Calculated properties

When Au2OsSc8 (C2/m) (temperature: 300, doping: 20) is calculated with r²SCAN, the calculated band gap with SOC (negative for band overlap) is -0.09 eV.